Calculated properties

Compound	Space group	System	Functional	Density [g/cm³]	Mean distance to the nearest neighbour [Å]	Shortest distance from S to its first shell of neighbours [Å]	Longest distance from S to its first shell of neighbours [Å]	Strain normal to the (001) plane [%]	lab value
galena (lead sulphide)	#225	-0.5% (001) biaxial strain	DFT (PBE)	7.388	2.989	2.989	3.009	0.150	unstrained PbS (cubic, Fm-3m): density = 7.5 g/cm³